Simulation summary

* orthorhombic SrCaMnSe3 [Cmcm, No. 63], neutral v_Se defect (6-fold site), simulation box of 36 atoms: PBEsol+DMFT (remark: not the ground state) max. long-lived d moment (PM state) 4.804 μB, largest unscreened (instantaneous) d-shell local moment 4.825 μB
* hexagonal CoO (cobalt(II) oxide) [P63mc, No. 186], (10-10) face, d_slab = 11.7 Å: PBEsol (remark: not the ground state; doubtful) workfunction 5.54 eV; vs experimental value: CoO (Fm-3m): work function = 4.6 eV (photoemission spectroscopy)
* tetragonal MgSc2Au [P4/mmm, No. 123]: PET-MAD-S 1.6 (machine-learned potential) elastic modulus C44 63.33 GPa, Poisson's ratio (Voigt–Reuss–Hill average) 0.281
* tetragonal CdIn5Al2Sb8 [I-4, No. 82], distant dopant pair: r2SCAN (remark: doubtful) pair association energy (negative favors association) 0.114 eV
* KLi6BiO6 [R-3m], neutral Li vacancy, 28-atom cell, from the pure elements: PBEsol energy of formation 4.41 eV
* orthorhombic MnSbSe2Br [Pnma, No. 62]: PBEsol (remark: not the ground state) largest single-site spin moment (m_max) 4.345 μB
* hexagonal Sc3Au2CuZn3 [P-62m, No. 189]: PBEsol formation energy per atom -0.56 eV atom⁻¹
* tetragonal Nb3Ru4Cu (100) [I4/mmm, No. 139], d_slab = 8.8 Å: HSE06 DOS within ~0.2 eV of EF 0.449 states/eV per atom
* tetragonal BaRuZnP [P4/nmm, No. 129]: PBEsol lowest ω_opt(Γ) (< 0 if imaginary) 37.95 cm⁻¹
* monoclinic Ta2Nb3Ru5 [P2/m, No. 10]: HSE12s DOS within ~0.4 eV of EF 0.426 states/eV per atom
* hcp barium [P63/mmc, No. 194], neutral v_Ba defect, simulation box of 36 atoms: r2SCAN DOS within ~0.4 eV of EF 1.768 states/eV per atom
* monoclinic Na5H4F [C2/m, No. 12]: WC directionally averaged hole effective mass (harmonic mean) 1.625 mₑ
* monoclinic Mn2Au4Pd3 [C2/m, No. 12]: HSE06 (remark: not the ground state) V/N 16.3 Å3/atom
* orthorhombic Bi4S3Se3 (110) [Pmc21, No. 26], d_slab = 7.8 Å: LDA electron affinity (EA) 4.49 eV
* α-mercury sulfide, Te_S defect, 1 out of 12: r2SCAN+D3(BJ) (remark: doubtful: two programs disagree under rev-vdW-DF2) unit cell dimension a 4.238 Å
* tetragonal V6CrMo3Al2 [I4mm, No. 107]: SevenNet-l3i5 (machine-learned potential) formation energy per atom -0.15 eV atom⁻¹